Calculations on Co$_{2}$Al$_{2}$Si (P$\bar{3}$m1, #164) with MACE-MPA-0 (machine-learned potential) yield an elastic tensor component C$_{44}$ of 104.3 GPa, a Poisson's ratio (Voigt–Reuss–Hill average) of 0.278, an aggregate compressional wave velocity V$_{P}$ of 7.785 km s⁻¹, a polycrystalline transverse sound velocity of 4.319 km s⁻¹ and a Debye temperature Θ$_{D}$ from the average sound velocity of 609.5 K. With MACE-MPA-0 (machine-learned potential), we obtain for Mg$_{3}$IrO$_{6}$ (R$\bar{3}$, #148) an elastic tensor component C$_{44}$ of 48.69 GPa, a Poisson's ratio (Voigt–Reuss–Hill average) of 0.316, an aggregate compressional wave velocity V$_{P}$ of 5.780 km s⁻¹, a polycrystalline transverse sound velocity of 2.999 km s⁻¹ and a Debye temperature Θ$_{D}$ from the average sound velocity of 446.2 K. Calculations on TiW6Al (R-3m) with PET-OMat-S (machine-learned potential) yield an elastic tensor component C$_{44}$ of 70.18 GPa, a Poisson's ratio (Voigt–Reuss–Hill average) of 0.354, an aggregate compressional wave velocity V$_{P}$ of 4.756 km s⁻¹, a polycrystalline transverse sound velocity of 2.259 km s⁻¹ and a Debye temperature Θ$_{D}$ from the average sound velocity of 300.8 K. Calculations on FeAg9Zn2 (P4/mmm) with PET-OMat-S (machine-learned potential) yield an elastic tensor component C$_{44}$ of 37.93 GPa, a Poisson's ratio (Voigt–Reuss–Hill average) of 0.387, an aggregate compressional wave velocity V$_{P}$ of 3.569 km s⁻¹, a polycrystalline transverse sound velocity of 1.533 km s⁻¹ and a Debye temperature Θ$_{D}$ from the average sound velocity of 200.8 K. Calculations on Nb$_{3}$Ru$_{4}$Ti (I4/mmm, #139) with PET-OMat-S (machine-learned potential) yield an elastic tensor component C$_{44}$ of 69.37 GPa, a Poisson's ratio (Voigt–Reuss–Hill average) of 0.353, an aggregate compressional wave velocity V$_{P}$ of 5.726 km s⁻¹, a polycrystalline transverse sound velocity of 2.727 km s⁻¹ and a Debye temperature Θ$_{D}$ from the average sound velocity of 364.2 K. With SevenNet-0 (machine-learned potential), we obtain for YAlB$_{2}$O$_{6}$ (R$\bar{3}$, #148) an elastic tensor component C$_{44}$ of 59.97 GPa, a Poisson's ratio (Voigt–Reuss–Hill average) of 0.294, an aggregate compressional wave velocity V$_{P}$ of 8.091 km s⁻¹, a polycrystalline transverse sound velocity of 4.367 km s⁻¹ and a Debye temperature Θ$_{D}$ from the average sound velocity of 673.8 K. Calculations on Ba$_{4}$RhAg$_{3}$ (R$\bar{3}$m, #166) with PET-MAD-S 1.6 (machine-learned potential) yield an elastic tensor component C$_{44}$ of 15.15 GPa, a Poisson's ratio (Voigt–Reuss–Hill average) of 0.354, an aggregate compressional wave velocity V$_{P}$ of 2.716 km s⁻¹, a polycrystalline transverse sound velocity of 1.292 km s⁻¹ and a Debye temperature Θ$_{D}$ from the average sound velocity of 137.2 K. Calculations on Sn2Cd2SeTe3 (R-3m) with PET-OMAD-S (machine-learned potential) yield an elastic tensor component C$_{44}$ of 27.06 GPa, a Poisson's ratio (Voigt–Reuss–Hill average) of 0.333, an aggregate compressional wave velocity V$_{P}$ of 3.302 km s⁻¹, a polycrystalline transverse sound velocity of 1.653 km s⁻¹ and a Debye temperature Θ$_{D}$ from the average sound velocity of 182.7 K. Calculations on TaCoGe2 (P4/nmm) with SevenNet-0 (machine-learned potential) yield an elastic tensor component C$_{44}$ of 71.30 GPa, a Poisson's ratio (Voigt–Reuss–Hill average) of 0.371, an aggregate compressional wave velocity V$_{P}$ of 4.918 km s⁻¹, a polycrystalline transverse sound velocity of 2.230 km s⁻¹ and a Debye temperature Θ$_{D}$ from the average sound velocity of 304.4 K. Calculations on Ga$_{7}$PAs$_{4}$Sb$_{2}$ (R3m, #160) (lattice parameters set to In$_{7}$PAs$_{4}$Sb$_{2}$ values) with DFT-PBEsol yield an elastic tensor component C$_{44}$ of 25.32 GPa, a Poisson's ratio (Voigt–Reuss–Hill average) of 0.031, an aggregate compressional wave velocity V$_{P}$ of 3.536 km s⁻¹, a polycrystalline transverse sound velocity of 2.460 km s⁻¹ and a Debye temperature Θ$_{D}$ from the average sound velocity of 257.5 K. Calculations on CoAg$_{6}$ (R$\bar{3}$m, #166) with EAM (force field) yield an elastic tensor component C$_{44}$ of 30.00 GPa, a Poisson's ratio (Voigt–Reuss–Hill average) of 0.353, an aggregate compressional wave velocity V$_{P}$ of 3.938 km s⁻¹, a polycrystalline transverse sound velocity of 1.878 km s⁻¹ and a Debye temperature Θ$_{D}$ from the average sound velocity of 248.1 K. Calculations on CdMg$_{3}$Se$_{2}$Te$_{2}$ (R3m, #160) with MACE-MPA-0 (machine-learned potential) yield an elastic tensor component C$_{44}$ of 12.47 GPa, a Poisson's ratio (Voigt–Reuss–Hill average) of 0.339, an aggregate compressional wave velocity V$_{P}$ of 3.865 km s⁻¹, a polycrystalline transverse sound velocity of 1.909 km s⁻¹ and a Debye temperature Θ$_{D}$ from the average sound velocity of 202.2 K. Calculations on SrMg$_{4}$Ag$_{5}$ (P4/mmm, #123) with DFT (r2SCAN) yield an elastic tensor component C$_{44}$ of 27.25 GPa, a Poisson's ratio (Voigt–Reuss–Hill average) of 0.327, an aggregate compressional wave velocity V$_{P}$ of 3.795 km s⁻¹, a polycrystalline transverse sound velocity of 1.923 km s⁻¹ and a Debye temperature Θ$_{D}$ from the average sound velocity of 235.8 K. Calculations on La$_{2}$Pt$_{5}$Si$_{2}$ (P4/mmm, #123) (lattice parameters set to Y$_{2}$Pt$_{5}$Si$_{2}$ values) with PET-OMat-S (machine-learned potential) yield an elastic tensor component C$_{44}$ of 80.11 GPa, a Poisson's ratio (Voigt–Reuss–Hill average) of 0.366, an aggregate compressional wave velocity V$_{P}$ of 4.401 km s⁻¹, a polycrystalline transverse sound velocity of 2.020 km s⁻¹ and a Debye temperature Θ$_{D}$ from the average sound velocity of 261.6 K. Calculations on Hg$_{3}$Cd$_{5}$S$_{7}$Se (P3m1, #156) with PET-MAD-S 1.6 (machine-learned potential) yield an elastic tensor component C$_{44}$ of 11.05 GPa, a Poisson's ratio (Voigt–Reuss–Hill average) of 0.388, an aggregate compressional wave velocity V$_{P}$ of 3.575 km s⁻¹, a polycrystalline transverse sound velocity of 1.531 km s⁻¹ and a Debye temperature Θ$_{D}$ from the average sound velocity of 173.7 K. Calculations on Ni3PtCu3 (R3m) with SevenNet-l3i5 (machine-learned potential) yield an elastic tensor component C$_{44}$ of 47.85 GPa, a Poisson's ratio (Voigt–Reuss–Hill average) of 0.351, an aggregate compressional wave velocity V$_{P}$ of 4.777 km s⁻¹, a polycrystalline transverse sound velocity of 2.291 km s⁻¹ and a Debye temperature Θ$_{D}$ from the average sound velocity of 333.4 K. With SevenNet-l3i5 (machine-learned potential), we obtain for Mg$_{6}$NiGa$_{2}$ (P$\bar{6}$2m, #189) an elastic tensor component C$_{44}$ of 18.34 GPa, a Poisson's ratio (Voigt–Reuss–Hill average) of 0.360, an aggregate compressional wave velocity V$_{P}$ of 4.649 km s⁻¹, a polycrystalline transverse sound velocity of 2.177 km s⁻¹ and a Debye temperature Θ$_{D}$ from the average sound velocity of 273.7 K. Calculations on CoNiAl2 (I4/mmm) with EAM (force field) yield an elastic tensor component C$_{44}$ of 68.30 GPa, a Poisson's ratio (Voigt–Reuss–Hill average) of 0.392, an aggregate compressional wave velocity V$_{P}$ of 5.334 km s⁻¹, a polycrystalline transverse sound velocity of 2.252 km s⁻¹ and a Debye temperature Θ$_{D}$ from the average sound velocity of 320.9 K. With MACE-MPA-0 (machine-learned potential), we obtain for Fe$_{2}$CdSi (P4/mmm, #123) an elastic tensor component C$_{44}$ of 76.25 GPa, a Poisson's ratio (Voigt–Reuss–Hill average) of 0.249, an aggregate compressional wave velocity V$_{P}$ of 4.380 km s⁻¹, a polycrystalline transverse sound velocity of 2.531 km s⁻¹ and a Debye temperature Θ$_{D}$ from the average sound velocity of 349.0 K. Calculations on Cd$_{4}$HgSe$_{2}$Te$_{3}$ (R3m, #160) with Stillinger-Weber (force field) yield an elastic tensor component C$_{44}$ of 19.78 GPa, a Poisson's ratio (Voigt–Reuss–Hill average) of 0.297, an aggregate compressional wave velocity V$_{P}$ of 3.460 km s⁻¹, a polycrystalline transverse sound velocity of 1.859 km s⁻¹ and a Debye temperature Θ$_{D}$ from the average sound velocity of 195.9 K. With SevenNet-l3i5 (machine-learned potential), we obtain for Fe5SnAl4 (P4/mmm) an elastic tensor component C$_{44}$ of 88.91 GPa, a Poisson's ratio (Voigt–Reuss–Hill average) of 0.298, an aggregate compressional wave velocity V$_{P}$ of 6.560 km s⁻¹, a polycrystalline transverse sound velocity of 3.516 km s⁻¹ and a Debye temperature Θ$_{D}$ from the average sound velocity of 501.2 K. With SevenNet-0 (machine-learned potential), we obtain for CaBi$_{2}$GeO$_{6}$ (R3, #146) an elastic tensor component C$_{44}$ of 30.36 GPa, a Poisson's ratio (Voigt–Reuss–Hill average) of 0.351, an aggregate compressional wave velocity V$_{P}$ of 4.014 km s⁻¹, a polycrystalline transverse sound velocity of 1.925 km s⁻¹ and a Debye temperature Θ$_{D}$ from the average sound velocity of 267.8 K. With SevenNet-0 (machine-learned potential), we obtain for FeNiAs (P$\bar{6}$2m, #189) an elastic tensor component C$_{44}$ of 8.23 GPa, a Poisson's ratio (Voigt–Reuss–Hill average) of 0.431, an aggregate compressional wave velocity V$_{P}$ of 3.995 km s⁻¹, a polycrystalline transverse sound velocity of 1.388 km s⁻¹ and a Debye temperature Θ$_{D}$ from the average sound velocity of 202.6 K. With EAM (force field), we obtain for Co$_{3}$Pd$_{5}$ (P4/mmm, #123) an elastic tensor component C$_{44}$ of 91.41 GPa, a Poisson's ratio (Voigt–Reuss–Hill average) of 0.358, an aggregate compressional wave velocity V$_{P}$ of 5.075 km s⁻¹, a polycrystalline transverse sound velocity of 2.389 km s⁻¹ and a Debye temperature Θ$_{D}$ from the average sound velocity of 335.6 K. With SevenNet-l3i5 (machine-learned potential), we obtain for Ag$_{2}$Cu$_{7}$ (P$\bar{3}$1m, #162) an elastic tensor component C$_{44}$ of 29.36 GPa, a Poisson's ratio (Voigt–Reuss–Hill average) of 0.388, an aggregate compressional wave velocity V$_{P}$ of 4.383 km s⁻¹, a polycrystalline transverse sound velocity of 1.875 km s⁻¹ and a Debye temperature Θ$_{D}$ from the average sound velocity of 265.9 K. In the lab, Ge (Fd-3m) shows a Poisson's ratio of 0.28 and a longitudinal speed of sound of 5400 m/s. In the lab, Ge (cubic, Fd-3m) shows a transverse speed of sound of 3.207 km/s (0 K). In the lab, Ge (diamond, Fd-3m) shows a Vickers hardness of 780 kgf/mm². In the lab, Ge (phase not stated) shows a Debye temperature of 374 K (low temperature limit). With Tersoff (force field), we obtain for germanium (P4$_{3}$2$_{1}$2, #96) an elastic tensor component C$_{44}$ of 22.91 GPa, a Poisson's ratio (Voigt–Reuss–Hill average) of 0.229, a hardness (Vickers, empirical estimate) of 3.326 GPa, an aggregate compressional wave velocity V$_{P}$ of 3.363 km s⁻¹, a polycrystalline transverse sound velocity of 1.995 km s⁻¹ and a Debye temperature Θ$_{D}$ from the average sound velocity of 235.5 K. With PET-OMat-S (machine-learned potential), we obtain for Cr$_{3}$Hf$_{4}$ (I4/mmm, #139) an elastic tensor component C$_{44}$ of 34.52 GPa, a Poisson's ratio (Voigt–Reuss–Hill average) of 0.313, an aggregate compressional wave velocity V$_{P}$ of 3.436 km s⁻¹, a polycrystalline transverse sound velocity of 1.793 km s⁻¹ and a Debye temperature Θ$_{D}$ from the average sound velocity of 229.9 K. Calculations on Co$_{2}$AgAl$_{3}$ (P3m1, #156) with SevenNet-0 (machine-learned potential) yield an elastic tensor component C$_{44}$ of 28.29 GPa, a Poisson's ratio (Voigt–Reuss–Hill average) of 0.370, an aggregate compressional wave velocity V$_{P}$ of 5.475 km s⁻¹, a polycrystalline transverse sound velocity of 2.489 km s⁻¹ and a Debye temperature Θ$_{D}$ from the average sound velocity of 340.7 K. With MACE-MPA-0 (machine-learned potential), we obtain for FePt4Pd3 (I4/mmm) an elastic tensor component C$_{44}$ of 96.57 GPa, a Poisson's ratio (Voigt–Reuss–Hill average) of 0.344, an aggregate compressional wave velocity V$_{P}$ of 4.462 km s⁻¹, a polycrystalline transverse sound velocity of 2.175 km s⁻¹ and a Debye temperature Θ$_{D}$ from the average sound velocity of 294.1 K. With HSE03, we obtain for Hf$_{2}$GaAl$_{3}$ (R$\bar{3}$m, #166) an elastic tensor component C$_{44}$ of 101.2 GPa, a Poisson's ratio (Voigt–Reuss–Hill average) of 0.187, an aggregate compressional wave velocity V$_{P}$ of 5.550 km s⁻¹, a polycrystalline transverse sound velocity of 3.445 km s⁻¹ and a Debye temperature Θ$_{D}$ from the average sound velocity of 439.1 K. With PET-OMAD-S (machine-learned potential), we obtain for Zn$_{8}$S$_{5}$Se$_{2}$Te (P3m1, #156) an elastic tensor component C$_{44}$ of 26.46 GPa, a Poisson's ratio (Voigt–Reuss–Hill average) of 0.304, an aggregate compressional wave velocity V$_{P}$ of 4.752 km s⁻¹, a polycrystalline transverse sound velocity of 2.522 km s⁻¹ and a Debye temperature Θ$_{D}$ from the average sound velocity of 304.2 K. With EAM (force field), we obtain for TaWCo$_{6}$ (I4mm, #107) an elastic tensor component C$_{44}$ of 113.2 GPa, a Poisson's ratio (Voigt–Reuss–Hill average) of 0.391, an aggregate compressional wave velocity V$_{P}$ of 4.777 km s⁻¹, a polycrystalline transverse sound velocity of 2.021 km s⁻¹ and a Debye temperature Θ$_{D}$ from the average sound velocity of 294.6 K.